Computed values

Ir(111)-(2×2)-O (θ = 1/4, fcc sites), I atom (bonded to 3 Ir of the surface) of reacted HfI4 (split into HfI3 (on Ir and O) and I (on Ir)), adsorbed at a surface density of 0.98 × 10¹⁴ per cm² | r2SCAN on r2SCAN+rVV10 geometries (remark: other products may be lower) | Bader effective charge of iodine in the ground state: 0.10 e | Q_Bader of I (final state, incl. core-hole charge): 0.21 e | screening electrons gained by the adsorbate with the core hole (Bader count, which overstates charge transfer): 0.92
W (space group Im-3m), I trapped at a vacancy, I next to 14 W | r2SCAN | net Bader charge of iodine: -0.56 e | I Bader volume: 19.4 Å3
bare TiN(100), I atom (bonded to Ti of the surface; one of 2 alike) of intact adsorbed SiH2I2, coverage 0.86 per nm² | r2SCAN on r2SCAN+rVV10 geometries (remark: partly dissociated, with a bond stretched by over 18%) | Bader effective charge of iodine in the ground state: -0.57 e | Q_Bader of I (final state, incl. core-hole charge): 0.01 e | screening electrons gained by the adsorbate with the core hole (Bader count, which overstates charge transfer): 0.48